DFT results

With HSE06-D3(BJ)//r²SCAN+rVV10, we obtain for the etch reaction CrF3(s) + Hacac(g) → CrF2(acac)(g) + HF(g) of CrF3 (bulk) (R-3c) (remark: only r2SCAN+rVV10 has a lab check's verdict) an overall energy of reaction per atom etched of 2.68 eV.

Calculations on vanadium replacing silicon neighboring a carbon vacancy in 4H-carborundum (on the hexagonal site of C and the quasi-cubic site of Si, net spin 0 μB at charge -1 and 1 μB at charge -2, in a metastable form at charge -1) with DD-r²SCAN (remark: may be a broken-symmetry spin state; such values missed their lab check) yield a reorganisation energy λ for q = -1, starting at the q = -2 equilibrium geometry of 0.43 eV, a mean number of phonons emitted (Huang–Rhys factor) on relaxing in charge state -1 from the charge -2 geometry of 8.7, an effective mode energy in charge state -1, one-dimensional -1/-2 configuration coordinate of 43 meV, a reorganisation energy λ for q = -2, starting at the q = -1 equilibrium geometry of 0.44 eV, a mean number of phonons emitted (Huang–Rhys factor) on relaxing in charge state -2 from the charge -1 geometry of 8.4 and an effective mode energy in charge state -2, one-dimensional -1/-2 configuration coordinate of 46 meV.